α-cristobalite SiO2(101) surface with a single-silanol density of 4.9 nm⁻², reaction O-As(OEt)2* + Sb(SiMe3)3 → O-As(OEt)(Sb(SiMe3)2)* + SiMe3(OEt) (ligand swap with a co-reactant; following O-H* + As(OEt)3 → O-As(OEt)2* + EtOH; the grafted As is bonded to one O of the surface), cell cross-section 1.63 nm² parallel to the surface
functional: r2SCAN+rVV10
remark: not checked against measurements
reactant adsorption energy (negative if bound): -0.82 eV
E_rxn (separated products vs. separated reactants): -0.79 eV
E(separated products, best site found) − E(separated reactants): -0.96 eV
reaction energy from separated reactants to adsorbed products, before desorption: -1.24 eV
product desorption energy: 0.45 eV